DFT results

Q: What does PBE0-D3(BJ)/SMD//B3LYP-D4 give for the oxidation of Ge(OH)₃-SiH₃ (cluster model of SiGe) at the Ge-Si bond by CH₃CO₃H in the presence of HF in water (3 more explicit waters, c(etchant) = 1 mol/L, etchant preassembled, oxidation in multiple steps) (remark: this method missed its lab check; the vibrations don't confirm a saddle)?
A: The Gibbs energy of the eighth transition state relative to the separated reactants (H transfer, 25 °C) is 17.5 kJ/mol.